Computed values

1. W2FeB2 (P4/mbm, no. 127), +0.5% [001] uniaxial strain: PBEsol+DMFT largest lasting moment of a d shell in the paramagnet 1.374 μB, largest instantaneous moment of a d shell 2.066 μB
2. V2CAs2 (R-3m, no. 166), -1.5% (0001) biaxial strain: PBEsol+DMFT largest lasting moment of a d shell in the paramagnet 0.153 μB, largest instantaneous moment of a d shell 1.778 μB, mass enhancement of the quasiparticles 1.151
3. Y3RhZn2 (P4/mmm, no. 123): PBEsol+DMFT largest lasting moment of a d shell in the paramagnet 0.059 μB, largest instantaneous moment of a d shell 1.195 μB, mass enhancement of the quasiparticles 1.021
4. HfNb3Co8Al4 (Pm-3m, no. 221): PBEsol+DMFT largest lasting moment of a d shell in the paramagnet 0.505 μB, largest instantaneous moment of a d shell 1.702 μB, mass enhancement of the quasiparticles 1.936
5. ordered Ta0.5Nb0.5S2 (P-3m1, no. 164): PBEsol+DMFT largest lasting moment of a d shell in the paramagnet 0.243 μB, largest instantaneous moment of a d shell 1.690 μB, mass enhancement of the quasiparticles 1.090
6. Ta2MnCuPt12 (I4/mmm, no. 139), +0.5% (001) biaxial strain: PBEsol+DMFT largest lasting moment of a d shell in the paramagnet 4.068 μB, largest instantaneous moment of a d shell 4.151 μB
7. Co4Ag3 (R-3m, no. 166), -0.75% [11-20] uniaxial strain: PBEsol+DMFT largest lasting moment of a d shell in the paramagnet 1.176 μB, largest instantaneous moment of a d shell 1.744 μB, mass enhancement of the quasiparticles 3.282
8. Mn2CoPtNi2 (P4mm, no. 99): PBEsol+DMFT largest lasting moment of a d shell in the paramagnet 3.418 μB, largest instantaneous moment of a d shell 3.599 μB
9. NiLi6 (R-3m, no. 166): PBEsol+DMFT largest lasting moment of a d shell in the paramagnet 0.091 μB, largest instantaneous moment of a d shell 0.875 μB, mass enhancement of the quasiparticles 1.148
10. Zr2FeNi9 (P4/mmm, no. 123): PBEsol+DMFT largest lasting moment of a d shell in the paramagnet 2.730 μB, largest instantaneous moment of a d shell 2.888 μB
11. T′-La2CuO4 (I4/mmm), +3.6% shear strain between [001] and [110]: PBEsol+DMFT largest lasting moment of a d shell in the paramagnet 0.151 μB, largest instantaneous moment of a d shell 0.726 μB, mass enhancement of the quasiparticles 1.441
12. AuNi3Sn3 (Cm): PBEsol+DMFT largest lasting moment of a d shell in the paramagnet 0.051 μB, largest instantaneous moment of a d shell 0.966 μB, mass enhancement of the quasiparticles 1.212
13. Ti2Si (I4/mcm, no. 140): PBEsol+DMFT largest lasting moment of a d shell in the paramagnet 0.068 μB, largest instantaneous moment of a d shell 1.646 μB, mass enhancement of the quasiparticles 1.170
14. RuBi2 (Pnnm, no. 58): PBEsol+DMFT largest lasting moment of a d shell in the paramagnet 0.090 μB, largest instantaneous moment of a d shell 1.438 μB, mass enhancement of the quasiparticles 1.146
15. CrC (I41/amd, no. 141), at the lattice parameters of CrB: PBEsol+DMFT (remark: doubtful: a control may not isolate what it is meant to, or may not be quite as described) largest lasting moment of a d shell in the paramagnet 0.400 μB, largest instantaneous moment of a d shell 1.903 μB, mass enhancement of the quasiparticles 1.369
16. ordered W0.5Mo0.5S2 (Amm2, no. 38): PBEsol+DMFT largest lasting moment of a d shell in the paramagnet 0.000 μB, largest instantaneous moment of a d shell 1.720 μB
17. V4WIr5 (P4/mmm): PBEsol+DMFT largest lasting moment of a d shell in the paramagnet 0.290 μB, largest instantaneous moment of a d shell 1.865 μB, mass enhancement of the quasiparticles 1.226
18. TiAlN2 (Pmmn, no. 59): PBEsol+DMFT largest lasting moment of a d shell in the paramagnet 0.124 μB, largest instantaneous moment of a d shell 1.422 μB, mass enhancement of the quasiparticles 1.194
19. CuMoFe2Pt4 (P4/mmm, no. 123), +0.75% (001) biaxial strain: PBEsol+DMFT largest lasting moment of a d shell in the paramagnet 2.640 μB, largest instantaneous moment of a d shell 2.849 μB
20. VCo3Pd2 (C2/m, no. 12): PBEsol+DMFT largest lasting moment of a d shell in the paramagnet 0.684 μB, largest instantaneous moment of a d shell 1.945 μB, mass enhancement of the quasiparticles 1.970
21. Ba2Mo3O8 (C2/m): PBEsol+DMFT largest lasting moment of a d shell in the paramagnet 2.579 μB, largest instantaneous moment of a d shell 2.806 μB
22. Ag2Co3 (I4/mmm, no. 139): PBEsol+DMFT largest lasting moment of a d shell in the paramagnet 1.193 μB, largest instantaneous moment of a d shell 1.723 μB, mass enhancement of the quasiparticles 3.529
23. Ca2MnI6 (P-31m), at 1 GPa: PBEsol+DMFT largest lasting moment of a d shell in the paramagnet 4.865 μB, largest instantaneous moment of a d shell 4.879 μB
24. Co3NiCu2 (P4mm, no. 99), -0.5% (001) biaxial strain: PBEsol+DMFT largest lasting moment of a d shell in the paramagnet 1.028 μB, largest instantaneous moment of a d shell 1.645 μB, mass enhancement of the quasiparticles 2.402
25. V3Mn4Ga (R-3m, no. 166): PBEsol+DMFT largest lasting moment of a d shell in the paramagnet 0.868 μB, largest instantaneous moment of a d shell 2.257 μB, mass enhancement of the quasiparticles 1.930
26. Hf2Zr2NbS10 (P3m1, no. 156): PBEsol+DMFT largest lasting moment of a d shell in the paramagnet 0.284 μB, largest instantaneous moment of a d shell 1.694 μB, mass enhancement of the quasiparticles 1.205
27. TiRhCoGa (F-43m, no. 216): PBEsol+DMFT (remark: not the ground state) largest lasting moment of a d shell in the paramagnet 0.581 μB, largest instantaneous moment of a d shell 1.548 μB, mass enhancement of the quasiparticles 1.791
28. CoFePdNi (P2/m, no. 10): PBEsol+DMFT largest lasting moment of a d shell in the paramagnet 2.586 μB, largest instantaneous moment of a d shell 2.797 μB
29. Fe5Pt4Ni (Pmmm), +2.4% biaxial strain in the (001) plane: PBEsol+DMFT largest lasting moment of a d shell in the paramagnet 2.613 μB, largest instantaneous moment of a d shell 2.831 μB
30. Hf4RuRh (P4/mmm, no. 123): PBEsol+DMFT largest lasting moment of a d shell in the paramagnet 0.057 μB, largest instantaneous moment of a d shell 1.456 μB, mass enhancement of the quasiparticles 1.034
31. MgV2O5 (Cmcm, no. 63), -2.4% [001] uniaxial strain: PBEsol+DMFT largest lasting moment of a d shell in the paramagnet 1.015 μB, largest instantaneous moment of a d shell 1.594 μB
32. Zr3Pd4Sb4 (I-42m, no. 121): PBEsol+DMFT largest lasting moment of a d shell in the paramagnet 0.000 μB, largest instantaneous moment of a d shell 0.789 μB